With r2SCAN meta-GGA, we obtain for a 3C-SiC crystal (F-43m) with 1.5×10²¹ titanium atoms per cubic centimeter incorporated on 3.12% of its carbon sites (ordered array of charge-neutral dopants, undoped r2SCAN cell parameters, dopant point group 3m) (remark: not checked against measurements) a linear lattice strain per dopant density of 4.31 Å³ and a theoretical change in the band gap from the dopants' lattice strain alone of 0.013 eV.